| Compound | Symmetry | Theory | Result |
|---|---|---|---|
| rhombohedral Mg₇Sn₂Te₃ | No. 160 | r2SCAN | mass density 3.62 g/cm³; energy relative to competing phases 47 meV per atom; cohesive energy Ec 2.72 eV per atom |
| tetragonal NbNiPt | No. 107 | r2SCAN | mass density 13.07 g/cm³; energy relative to competing phases 31 meV per atom; cohesive energy Ec 6.10 eV per atom; DOS at EF 0.47 per eV per atom |
| monoclinic LuSc₃Mn₄Si₄ | No. 6 | r2SCAN | mass density 5.26 g/cm³; energy relative to competing phases 2 meV per atom; cohesive energy Ec 4.67 eV per atom; DOS at EF 0.61 per eV per atom |
| tetragonal ScMn₄Ga₈ | No. 139 | r2SCAN | mass density 6.95 g/cm³; energy relative to competing phases 58 meV per atom; cohesive energy Ec 3.30 eV per atom; DOS at EF 0.46 per eV per atom |